First-principles data

According to DFT-r2SCAN, Ag2Sb2SeS5 (space group Cm) has a volume of 23 Å³/atom.